## the aqueous cleavage of the Si-Cl bond of Si(OSiH3)3-Cl (a cluster model of SiO2 with leftover Cl) by F⁻, 3 further explicit waters, etchant at 1 mol/L, associative path
ωB97M-V/C-PCM//B3LYP-D4 results
remark: this method missed its lab check; the change with temperature is unreliable
base-10 logarithm of the per-bond Eyring rate in s⁻¹ at 80 °C and an etchant concentration of 1 mol L⁻¹: 5.9

## Ge(100)-(2×1), with one H on each dimer atom, etch step (*Ge)2GeF2 + F(g) → (*Ge)GeF3 + *Ge• (F• breaking the Ge-Ge back bond; once the site has reacted with 1 HF), 1.28 nm² cell
r2SCAN+rVV10 results
remark: not checked against measurements; its electronic state is in doubt
reaction energy ΔEr from the isolated reactants to the product: -3.20 eV

## 4H-carborundum [P6_3mc], V_Si-N_C associate, C_h–Si_k site pair, total magnetization 1 μ_B (q = 0) and 2 μ_B (q = -1)
DD-r2SCAN results
remark: may be a broken-symmetry spin state
generalized coordinate change ΔQ, charge states 0/-1: 0.72 amu^½ Å
largest single-atom relaxation between charge states 0 and -1: 0.08 angstrom

## O vacancy in the vicinity of the a-HfO2/a-La2O3 interface, distance to interface 1 = 3.2 Å, in a-HfO2, Hf coordination number 4
HISS results
remark: one site in one model; a metastable level in HSE06; the same calculation in HSE06 missed its lab check
ε(+1/0) − E_VBM, a-La2O3: 3.88 eV